Q: What does DFT-r2SCAN give for the Ni_Zn defect in zinc blende ZnSe?
A: The unpaired electron count at charge +1 is 3, the unpaired electron count at charge 0 is 2, the unpaired electron count at charge -1 is 1, the local magnetic moment on the Ni atom in charge state +1, within its PAW sphere is 1.48 Bohr magnetons, the local magnetic moment on the Ni atom in charge state 0, within its PAW sphere is 1.43 Bohr magnetons and the local magnetic moment on the Ni atom in charge state -1, within its PAW sphere is 0.89 Bohr magnetons.

Task: estimate the LAK on r²SCAN geometries result for an O atom (bonded to 4 In at 2.18 to 2.31 Å) (the lower in coupling of 2 such) in amorphous In2O3 (defect-free, quenched sample 4) (remark: such values missed their lab check; a learned potential made the glass).
Answer: ¹⁷O QCC (C_Q) -1.58 MHz